Simulation summary

* gaseous TiMe2: ωB97M-V//PBE0-D3(BJ) ΔE(BS singlet − triplet) 30.5 kJ/mol
* gaseous [V(vinyl)4]2: ωB97M(2)//PBE0-D3(BJ) (remark: a ground state's spin is unsure; a species has a lower, rearranged form) ΔE(BS singlet − triplet) 1.9 kJ/mol
* gaseous IrBr: r²SCAN-D4//PBE0-D3(BJ) (remark: spin-orbit coupling is treated only roughly) ΔE(BS singlet − triplet) 35.5 kJ/mol
* gaseous PtF6: ωB97M-V//PBE0-D3(BJ) (remark: spin-orbit coupling is treated only roughly) ΔE(BS singlet − triplet) 18.3 kJ/mol
* gaseous Ni(EtCp)2: ωB97M-V//PBE0-D3(BJ) ΔE(BS singlet − triplet) 42.2 kJ/mol
* gaseous [V(OiPr)4]2: PBE0-D3(BJ) (remark: a ground state's spin is unsure) ΔE(BS singlet − triplet) 0.4 kJ/mol
* gaseous NiI2: r²SCAN-D4//PBE0-D3(BJ) ΔE(BS singlet − triplet) 50.0 kJ/mol
* gaseous MoOCl2: ωB97M(2)//PBE0-D3(BJ) energy of the broken-symmetry singlet relative to the triplet 27.6 kJ/mol
* gaseous Bi(OH): PBE0-D3(BJ) ΔE(BS singlet − triplet) 27.5 kJ/mol
* gaseous MoOF2: ωB97M(2)//PBE0-D3(BJ) energy of the broken-symmetry singlet relative to the triplet 26.2 kJ/mol
* gaseous Ni(hfac)2, hfac: hexafluoroacetylacetonato: PBE0-D3(BJ) (remark: a ground state's spin is unsure) ΔE(BS singlet − triplet) 4.0 kJ/mol
* gaseous [VI4]2: ωB97M-V//PBE0-D3(BJ) (remark: a ground state's spin is unsure) ΔE(BS singlet − triplet) 0.1 kJ/mol
* gaseous NiCl2(CO): ωB97M-V//PBE0-D3(BJ) (remark: a ground state's spin is unsure) ΔE(BS singlet − triplet) 38.3 kJ/mol
* gaseous NiCl2(NMe3): ωB97M(2)//PBE0-D3(BJ) ΔE(BS singlet − triplet) 27.3 kJ/mol
* gaseous Ru(Me-amd)2, Me-amd: N,N'-dimethylacetamidinato: PBE0-D3(BJ) ΔE(BS singlet − triplet) 29.3 kJ/mol
* gaseous MoH4: PBE0-D3(BJ) ΔE(BS singlet − triplet) 46.7 kJ/mol